Calculated properties

| Compound | System | Theory | Remark | Result |
|---|---|---|---|---|
| Zn_Co defect 0.2 Å beneath the Al/Co-terminated (110) surface of CoAl | - | rev-vdW-DF2 | this method missed its lab check on pure metals | substitution energy (Zn taken from solid Zn, Co returned to ferromagnetic solid Co) -0.10 eV; segregation energy (from the like site 4.1 Å deep, negative if this site is favored) -1.80 eV |
| single C-for-Ni substitution 1.4 Å under the terminating Al plane of NiAl(100) | C shifts off the site during geometry optimization | RPBE on rescaled rev-vdW-DF2 geometries | the same calculation in rev-vdW-DF2 missed its lab check on pure metals; the clean slab may be magnetic | substitution energy (C taken from gaseous CH4 minus 2 H2, Ni returned to ferromagnetic solid Ni) 2.33 eV |
| B_Ru defect 4.2 Å beneath the Al/Ru-terminated (110) surface of RuAl | B shifts off the site during geometry optimization | rev-vdW-DF2 | this method missed its lab check on pure metals | substitution energy (B taken from gaseous BH3 minus 3/2 H2, Ru returned to solid Ru) 1.10 eV |
| one Sn atom filling a monovacancy 3.0 Å beneath the Mo(100) surface | - | RPBE on rescaled rev-vdW-DF2 geometries | the same calculation in rev-vdW-DF2 missed its lab check on pure metals | substitution energy (Sn taken from solid α-Sn, Mo returned to solid Mo) 0.70 eV; segregation energy (from the like site 4.6 Å deep, negative if this site is favored) -0.46 eV |
| one Ta atom filling a monovacancy 4.6 Å beneath the Ru(10-10) surface | - | RPBE on rescaled rev-vdW-DF2 geometries | the same calculation in rev-vdW-DF2 missed its lab check on pure metals | substitution energy (Ta taken from solid Ta, Ru returned to solid Ru) -0.75 eV |
| Cl_Si defect 0.3 Å beneath the Ni/Si-terminated (111) surface of NiSi | b < a < c setting, Cl relaxes off-site | BEEF-vdW on rescaled rev-vdW-DF2 geometries | the same calculation in rev-vdW-DF2 missed its lab check on pure metals | substitution energy (Cl taken from gaseous HCl minus ½ H2, Si returned to solid Si) -0.04 eV; segregation energy (from the like site 4.9 Å deep, negative if this site is favored) -3.17 eV |
| In in place of one Pd atom 4.5 Å below the Pd(111) surface | - | RPBE on rescaled rev-vdW-DF2 geometries | the same calculation in rev-vdW-DF2 missed its lab check on pure metals | substitution energy (In taken from gaseous InH3 minus 3/2 H2, Pd returned to solid Pd) -3.60 eV |
| Mo in place of one Ir atom 2.2 Å below the Ir(111) surface | - | rev-vdW-DF2 | this method missed its lab check on pure metals | substitution energy (Mo taken from solid Mo, Ir returned to solid Ir) -1.72 eV; segregation energy (from the like site 4.4 Å deep, negative if this site is favored) -0.44 eV |
| Hf in place of one Mo atom 1.5 Å below the Si-terminated Mo3Si(110) surface | - | BEEF-vdW on rescaled rev-vdW-DF2 geometries | the same calculation in rev-vdW-DF2 missed its lab check on pure metals | substitution energy (Hf taken from solid Hf, Mo returned to solid Mo) -0.16 eV; segregation energy (from the like site 4.1 Å deep, negative if this site is favored) -0.09 eV |
| Sb in place of one Cu atom in the top plane of the Cu(110) surface | - | rev-vdW-DF2 | this method missed its lab check on pure metals | substitution energy (Sb taken from gaseous SbH3 minus 3/2 H2, Cu returned to solid Cu) -2.67 eV; segregation energy (from the like site 3.7 Å deep, negative if this site is favored) -1.92 eV |
| single Br-for-Ti substitution 4.0 Å under the terminating Al plane of Al3Ti(110) | Br shifts off the site during geometry optimization | rev-vdW-DF2 | this method missed its lab check on pure metals; a host atom moved far off its site | substitution energy (Br taken from gaseous HBr minus ½ H2, Ti returned to solid Ti) 2.85 eV |
| Ru in place of one Ni atom in the top plane of the ferromagnetic Ni(111) surface | - | rev-vdW-DF2 | this method missed its lab check on pure metals | substitution energy (Ru taken from solid Ru, Ni returned to ferromagnetic solid Ni) 0.56 eV; segregation energy (from the like site 4.0 Å deep, negative if this site is favored) 0.03 eV |
| substitutional Ga on one Si site 5.1 Å below the Si-terminated PtSi(011) surface | indexed with b < a < c | BEEF-vdW on rescaled rev-vdW-DF2 geometries | the same calculation in rev-vdW-DF2 missed its lab check on pure metals | substitution energy (Ga taken from gaseous GaH3 minus 3/2 H2, Si returned to solid Si) -1.60 eV |
| I occupying a single Si vacancy 1.4 Å below the MnP-type RhSi(011) surface with Si termination | indexed with b < a < c | BEEF-vdW on rescaled rev-vdW-DF2 geometries | the same calculation in rev-vdW-DF2 missed its lab check on pure metals; metastable, as the impurity lies over 1 eV lower away from the site | substitution energy (I taken from gaseous HI minus ½ H2, Si returned to solid Si) 2.96 eV |
| Si in place of one Ti atom 4.7 Å below the Si-terminated C54-TiSi2(111) surface | cell edges a₀ < b₀ < c₀ | rev-vdW-DF2 | this method missed its lab check on pure metals; the clean surface is partly reconstructed | substitution energy (Si taken from solid Si, Ti returned to solid Ti) 4.05 eV |
| Si-terminated (112) slab of tetragonal MoSi2 with Rh substituted at one Si site 4.4 Å below the surface | - | r2SCAN+rVV10 on rescaled rev-vdW-DF2 geometries | the same calculation in rev-vdW-DF2 missed its lab check on pure metals | substitution energy (Rh taken from solid Rh, Si returned to solid Si) 2.60 eV |
| substitutional Mg on one Si site 4.6 Å below the Si-terminated NiSi2(111) surface | - | rev-vdW-DF2 | this method missed its lab check on pure metals | substitution energy (Mg taken from solid Mg, Si returned to solid Si) -0.37 eV |
| substitutional Pt atom in the top layer of Rh(110) | - | rev-vdW-DF2 | this method missed its lab check on pure metals; run without spin, though it may be magnetic | substitution energy (Pt taken from solid Pt, Rh returned to solid Rh) -0.34 eV; segregation energy (from the like site 5.2 Å deep, negative if this site is favored) -0.31 eV |
| O in place of one Al atom 4.0 Å below the Al-terminated Al3Ta(110) surface | O relaxes off the site | rev-vdW-DF2 | this method missed its lab check on pure metals | substitution energy (O taken from gaseous H2O minus H2, Al returned to solid Al) 1.88 eV |
| substitutional C on one Si site 1.5 Å below the Si-terminated CoSi2(111) surface | - | BEEF-vdW on rescaled rev-vdW-DF2 geometries | the same calculation in rev-vdW-DF2 missed its lab check on pure metals; the thin clean slab is slightly more stable with its upper planes slid; a whole plane shifted sideways, so it may depend on the slab's size | substitution energy (C taken from gaseous CH4 minus 2 H2, Si returned to solid Si) 4.09 eV |
| F in place of one Si atom 1.9 Å below the Si-terminated TaSi2(10-12) surface | F relaxes off the site | r2SCAN+rVV10 on rescaled rev-vdW-DF2 geometries | the same calculation in rev-vdW-DF2 missed its lab check on pure metals | substitution energy (F taken from gaseous HF minus ½ H2, Si returned to solid Si) 1.54 eV; segregation energy (from the like site 4.2 Å deep, negative if this site is favored) -1.48 eV |
| substitutional Ti on the Cu site in amorphous Cu50Ta50 | average over sites | DFT (r2SCAN) | not checked against measurements; a learned potential made the glass; only 2 sites gave a value | substitution energy (against bulk Ti and bulk Cu) 0.21 eV |
| As in place of one Ir atom 0.8 Å below the Si-terminated IrSi(011) surface | axes b < a < c, As relaxes off the site | BEEF-vdW on rescaled rev-vdW-DF2 geometries | the same calculation in rev-vdW-DF2 missed its lab check on pure metals; metastable, as the impurity lies lower away from the site | substitution energy (As taken from gaseous AsH3 minus 3/2 H2, Ir returned to solid Ir) 0.37 eV |
| substitutional Br at the Al site 5.5 Å below the Al-terminated γ-TiAl(110) surface | Miller indices refer to the four-atom cell | r2SCAN+rVV10 on rescaled rev-vdW-DF2 geometries | the same calculation in rev-vdW-DF2 missed its lab check on pure metals; the slab may have a lower magnetic state | substitution energy (Br taken from gaseous HBr minus ½ H2, Al returned to solid Al) 2.80 eV |
| substitutional Br at the Co site 3.0 Å below the Co/Si-terminated CoSi(100) surface | - | RPBE on rescaled rev-vdW-DF2 geometries | the same calculation in rev-vdW-DF2 missed its lab check on pure metals; the clean slab may be magnetic; metastable, as a structure with a displaced host atom lies over 1 eV lower | substitution energy (Br taken from gaseous HBr minus ½ H2, Co returned to ferromagnetic solid Co) 6.55 eV |
| one W atom filling a monovacancy 4.6 Å beneath the Ta(110) surface | - | rev-vdW-DF2 | this method missed its lab check on pure metals | substitution energy (W taken from solid W, Ta returned to solid Ta) -0.22 eV |
| S in place of one Si atom 4.4 Å below the Si-terminated tetragonal WSi2(112) surface | - | r2SCAN+rVV10 on rescaled rev-vdW-DF2 geometries | the same calculation in rev-vdW-DF2 missed its lab check on pure metals | substitution energy (S taken from gaseous H2S minus H2, Si returned to solid Si) 1.22 eV |
| substitutional Al on the W site in amorphous W2C | average over sites | DFT (r2SCAN) | not checked against measurements; a learned potential made the glass | substitution energy (against bulk Al and bulk W) -0.10 eV |
| As_Rh defect 2.3 Å beneath the Al/Rh-terminated (110) surface of RhAl | - | BEEF-vdW on rescaled rev-vdW-DF2 geometries | the same calculation in rev-vdW-DF2 missed its lab check on pure metals; metastable, as a structure with a displaced host atom lies lower | substitution energy (As taken from gaseous AsH3 minus 3/2 H2, Rh returned to solid Rh) 2.45 eV; segregation energy (from the like site 4.3 Å deep, negative if this site is favored) -0.72 eV |
| Ta_Ir defect 2.3 Å beneath the Al/Ir-terminated (110) surface of IrAl | - | RPBE on rescaled rev-vdW-DF2 geometries | the same calculation in rev-vdW-DF2 missed its lab check on pure metals | substitution energy (Ta taken from solid Ta, Ir returned to solid Ir) 1.54 eV; segregation energy (from the like site 4.4 Å deep, negative if this site is favored) -1.29 eV |
| one carbon atom replacing silicon 2.1 Å into CsCl-type RuSi from the (110) facet terminated by ruthenium and silicon | C shifts off the site during geometry optimization | rev-vdW-DF2 | this method missed its lab check on pure metals | substitution energy (C taken from gaseous CH4 minus 2 H2, Si returned to solid Si) 4.05 eV; segregation energy (from the like site 4.2 Å deep, negative if this site is favored) 0.04 eV |
| Mg_Cu defect 1.0 Å beneath the Al-terminated (001) surface of θ-CuAl2 | - | RPBE on rescaled rev-vdW-DF2 geometries | the same calculation in rev-vdW-DF2 missed its lab check on pure metals | substitution energy (Mg taken from solid Mg, Cu returned to solid Cu) 1.07 eV; segregation energy (from the like site 3.5 Å deep, negative if this site is favored) -0.57 eV |